Computed values

Formula, Space group, Theory, Bulk modulus [GPa]
ordered ZnSe0.25Te0.5S0.25, #8, r2SCAN meta-GGA, 59
K5LiSb2, R-3m, PET-OMAD-S+D3(BJ) (machine-learned potential), 16